| crystal | system | method | Ir-C distance in the transition state (breaking bond) [Å] | magnitude of the transition state's imaginary frequency (rigid slab) [cm-1] | net Bader charge on the adsorbate in the transition state [e] | zero-point correction to the forward barrier [eV] |
|---|---|---|---|---|---|---|
| reaction Ir(EtCp)(chd)* → Ir(chd)* + (EtCp)* on Ir(211) precovered with 5.5 H per nm² | 1.82 nm² cell, chd: 1,3-cyclohexadiene | rev-vdW-DF2 | 2.72 | 180 | -0.07 | -0.04 |
| IrCl(CO)3* → IrCl(CO)2* + CO* on CH3-precovered (5.9 nm⁻²) Al/Ir-terminated IrAl(110) | cell cross-section 1.02 nm^2 | rev-vdW-DF2 | 3.18 | 30 | -1.10 | 0.00 |